transition-state theory on optB88-vdW//r²SCAN+rVV10 gives the reaction [C8H17O3P]H* + HfCp(NMe2)3 → [C8H17O3P]Hf(C5H5)(NMe2)2* + HNMe2 (HfCp(NMe2)3 = (cyclopentadienyl)tris(dimethylamido)hafnium) at a full inhibitor layer of octylphosphonic acid (bound by OctPO3H2 + NH2* → PC8H18O3* + NH3; 4.3 per nm²), less one molecule per cell, on amorphous Si₃N₄ surface with 4.3 NH₂ nm⁻² and 4.3 NH nm⁻² (supercell area 1.16 nm², p_gas = 10 Pa) (remark: not checked against measurements; its edge-sharing tetrahedra may be unusually reactive; one patch of a glass that a learned potential made; the reference layer relaxed to a lower form; the slab has a lower form; with estimated vibrations) a log10 of the net turnover frequency in s⁻¹ at 150 °C, neglecting competing reactions of -16.7, a log10 of the net turnover frequency in s⁻¹ at 250 °C, neglecting competing reactions of -14.7 and a log10 of the net turnover frequency in s⁻¹ at 350 °C, neglecting competing reactions of -13.3.
transition-state theory on optB88-vdW//r²SCAN+rVV10 predicts that the reaction [C2H3O2]* + Ta(NMe2)5 → NMe2* + [C2H3O2]Ta(NMe2)4* (Ta(NMe2)5 = pentakis(dimethylamido)tantalum) at a full inhibitor layer of acetic acid (bound by AcOH → C2H3O2* + ½ H2; 5.2 per nm²), less one molecule per cell, on bare cubic TaN(100), distorted (1.54 nm² cell, gas at 10 Pa) (remark: not checked against measurements; from a constrained structure, not a true saddle; its electronic state is in doubt; other bonds change too; the ideal slab's distortion is peculiar to this cell; with estimated vibrations) has a log10 of the net turnover frequency in s⁻¹ at 150 °C, neglecting competing reactions of -27.8, a log10 of the net turnover frequency in s⁻¹ at 250 °C, neglecting competing reactions of -23.5 and a log10 of the net turnover frequency in s⁻¹ at 350 °C, neglecting competing reactions of -20.6.
transition-state theory on HSE06-D3(BJ)//r²SCAN+rVV10 gives the reaction O-H* + TiI4 → O-TiI3* + HI at a full inhibitor layer of (dimethylamino)trimethylsilane (bound by SiMe3(NMe2) + H* → SiC3H9* + C2H7N; 0.7 per nm²) on methylated amorphous SiO2 (a model of SiOCH), with 2.8 Si-CH3 and 1.4 OH per nm² (1.45 nm² cell, gas at 10 Pa) (remark: not checked against measurements; one patch of a glass that a learned potential made; the slab may have a lower form; with estimated vibrations) a log10 of the net turnover frequency in s⁻¹ at 250 °C, neglecting competing reactions of -1.8, a log10 of the net turnover frequency in s⁻¹ at 400 °C, neglecting competing reactions of -1.5 and a log10 of the net turnover frequency in s⁻¹ at 550 °C, neglecting competing reactions of -1.3.
transition-state theory on rev-vdW-DF2//r²SCAN+rVV10 gives the reaction MoCl5 → MoCl4* + Cl* at a full inhibitor layer of 1,3-diisopropylimidazol-2-ylidene (bound by IiPr → C9H15N2* + ½ H2; 1.7 per nm²), less one molecule per cell, on bare TiN(100) slab (supercell area 1.78 nm², p_gas = 10 Pa) (remark: not checked against measurements; its electronic state is in doubt; the product can fall back, so it assumes a further step that takes 1 s; with estimated vibrations) a log10 of the net turnover frequency in s⁻¹ at 250 °C, neglecting competing reactions of 1.3, a log10 of the net turnover frequency in s⁻¹ at 400 °C, neglecting competing reactions of 1.1 and a log10 of the net turnover frequency in s⁻¹ at 550 °C, neglecting competing reactions of 1.0.
transition-state theory on rev-vdW-DF2//r²SCAN+rVV10 gives the reaction [C4H9S]* + Mo(NtBu)2(NMe2)2 → NMe2* + [C4H9S]Mo(NtBu)2(NMe2) (Mo(NtBu)2(NMe2)2 = bis(tert-butylimido)bis(dimethylamido)molybdenum) at a full inhibitor layer of butanethiol (bound by BuSH → C4H9S* + ½ H2; 6.1 per nm²), less one molecule per cell, on clean (110) facet of W (supercell area 1.48 nm², p_gas = 10 Pa) (remark: not checked against measurements; from a constrained structure, not a true saddle; the final products' energy is unknown; the reference layer relaxed to a lower form; with estimated vibrations) a log10 of the net turnover frequency in s⁻¹ at 150 °C, neglecting competing reactions of -92.1, a log10 of the net turnover frequency in s⁻¹ at 250 °C, neglecting competing reactions of -75.7 and a log10 of the net turnover frequency in s⁻¹ at 350 °C, neglecting competing reactions of -64.6.
transition-state theory on optB88-vdW//r²SCAN+rVV10 predicts that the reaction [C5H7O2]* + Ru(PhEt)(Et-chd) → [C5H7O2]Ru(PhEt)* + Et-chd (Ru(PhEt)(Et-chd) = (1-ethyl-1,4-cyclohexadiene)(ethylbenzene)ruthenium) at a full inhibitor layer of acetylacetone (enol) (bound by Hacac → C5H7O2* + ½ H2; 2.7 per nm²), less one molecule per cell, on clean (111) facet of Cu (supercell area 1.48 nm², p_gas = 10 Pa) (remark: not checked against measurements; from a constrained structure, not a true saddle; the constraint may raise the top; the true top may be higher; with estimated vibrations) has a log10 of the net turnover frequency in s⁻¹ at 150 °C, neglecting competing reactions of -2.9, a log10 of the net turnover frequency in s⁻¹ at 250 °C, neglecting competing reactions of -2.0 and a log10 of the net turnover frequency in s⁻¹ at 350 °C, neglecting competing reactions of -1.5.
transition-state theory on r²SCAN+rVV10 gives the reaction O-H* + Hf(NO3)4 → O-Hf(NO3)3* + HNO3 at a full inhibitor layer of (dimethylamino)trimethylsilane (bound by SiMe3(NMe2) + H* → SiC3H9* + C2H7N; 2.5 per nm²) on amorphous HfO₂ with 6.7 OH per 100 Å² of surface (supercell area 1.19 nm², p_gas = 10 Pa) (remark: not checked against measurements; from a constrained structure, not a true saddle; one patch of a glass that a learned potential made; with estimated vibrations) a log10 of the net turnover frequency in s⁻¹ at 150 °C, neglecting competing reactions of -7.3, a log10 of the net turnover frequency in s⁻¹ at 250 °C, neglecting competing reactions of -6.7 and a log10 of the net turnover frequency in s⁻¹ at 350 °C, neglecting competing reactions of -6.2.
transition-state theory on rev-vdW-DF2//r²SCAN+rVV10 predicts that the reaction O-[C6H12BO2]* + MoO2Cl2 → O-MoO2Cl* + [C6H12BO2]Cl at a full inhibitor layer of pinacolborane (bound by HBpin + H* → BC6H12O2* + H2; 2.7 per nm²) on amorphous Al2O3 with 7.2 OH per nm² (1.11 nm² cell, gas at 10 Pa) (remark: not checked against measurements; an unconfirmed saddle; one patch of a glass that a learned potential made; the slab has a lower form; with estimated vibrations) has a log10 of the net turnover frequency in s⁻¹ at 250 °C, neglecting competing reactions of -5.9, a log10 of the net turnover frequency in s⁻¹ at 400 °C, neglecting competing reactions of -4.8 and a log10 of the net turnover frequency in s⁻¹ at 550 °C, neglecting competing reactions of -4.1.
transition-state theory on rev-vdW-DF2//r²SCAN+rVV10 gives the reaction HfCl4 → HfCl3* + Cl* at a full inhibitor layer of (dimethylamino)trimethylsilane (bound by SiMe3(NMe2) → SiC5H14N* + ½ H2; 2.2 per nm²), less one molecule per cell, on bare Ru(10-10) (0.92 nm² cell, gas at 10 Pa) (remark: not checked against measurements; its electronic state is in doubt; r2SCAN+rVV10's magnetism here may be an artefact; the product can fall back, so it assumes a further step that takes 1 s; with estimated vibrations) a log10 of the net turnover frequency in s⁻¹ at 150 °C, neglecting competing reactions of 0.7, a log10 of the net turnover frequency in s⁻¹ at 250 °C, neglecting competing reactions of 0.7 and a log10 of the net turnover frequency in s⁻¹ at 350 °C, neglecting competing reactions of 0.7.
transition-state theory on optB88-vdW//r²SCAN+rVV10 gives the reaction O-[C6H11]* + Ru(EtCp)2 → O-Ru(EtCp)* + [C6H11]EtCp (Ru(EtCp)2 = bis(ethylcyclopentadienyl)ruthenium) at a full inhibitor layer of 3-hexyne (bound by hexyne + H* → C6H11*; 2.7 per nm²), less one molecule per cell, on amorphous MoO3 with 4.1 OH per nm² (a model of molybdenum's native oxide) (1.46 nm² cell, gas at 10 Pa) (remark: not checked against measurements; one patch of a glass that a learned potential made; with estimated vibrations) a log10 of the net turnover frequency in s⁻¹ at 150 °C, neglecting competing reactions of -31.6, a log10 of the net turnover frequency in s⁻¹ at 250 °C, neglecting competing reactions of -25.8 and a log10 of the net turnover frequency in s⁻¹ at 350 °C, neglecting competing reactions of -21.8.
transition-state theory on r²SCAN+rVV10 gives the reaction Hf(NMe2)4 → Hf(NMe2)3* + NMe2* (Hf(NMe2)4 = tetrakis(dimethylamido)hafnium) on clean (111) facet of Ir (supercell area 1.02 nm², p_gas = 10 Pa) (remark: this method missed its lab check on sticking probabilities; crowded by its periodic images; the product can fall back, so it assumes a further step that takes 1 s; the saddle may be that of another motion; with estimated vibrations) a log10 of the net turnover frequency in s⁻¹ at 150 °C, neglecting competing reactions of -3.0, a log10 of the net turnover frequency in s⁻¹ at 250 °C, neglecting competing reactions of -2.6, a log10 of the net turnover frequency in s⁻¹ at 350 °C, neglecting competing reactions of -2.2 and a log10 of the net turnover frequency in s⁻¹ at 450 °C, neglecting competing reactions of -2.0.
transition-state theory on optB88-vdW//r²SCAN+rVV10 gives the reaction C6H15O3Si* → C6H14O3Si + H* at a full inhibitor layer of trimethoxy(propyl)silane (bound by Si(nPr)(OMe)3 → SiC6H15O3* + ½ H2; 1.8 per nm²) on clean (111) facet of Pt (in-plane cell area 1.67 nm²) (remark: r2SCAN+rVV10 missed its lab check on layers' densities and losses; the loss may only thin the layer) a log10 of the net turnover frequency in s⁻¹ at 150 °C, neglecting competing reactions of -0.7, a log10 of the net turnover frequency in s⁻¹ at 250 °C, neglecting competing reactions of 3.5, a log10 of the net turnover frequency in s⁻¹ at 350 °C, neglecting competing reactions of 6.3 and a log10 of the net turnover frequency in s⁻¹ at 450 °C, neglecting competing reactions of 8.3.
transition-state theory on r²SCAN+rVV10 gives the reaction [C4H9S]* + MoO2Cl2 → Cl* + [C4H9S]MoO2Cl at a full inhibitor layer of butanethiol (bound by BuSH → C4H9S* + ½ H2; 5.0 per nm²), less one molecule per cell, on (110)-oriented Mo with a (2×1) superstructure of O in threefold hollows (one O per two surface Mo atoms) (supercell area 1.82 nm², p_gas = 10 Pa) (remark: not checked against measurements; from a constrained structure, not a true saddle; the products lie above the transition state; the reference layer relaxed to a lower form; the separated products may be too high; the top may be a constrained point on the way into the layer; with estimated vibrations) a log10 of the net turnover frequency in s⁻¹ at 250 °C, neglecting competing reactions of -2.8, a log10 of the net turnover frequency in s⁻¹ at 400 °C, neglecting competing reactions of -0.9 and a log10 of the net turnover frequency in s⁻¹ at 550 °C, neglecting competing reactions of 0.2.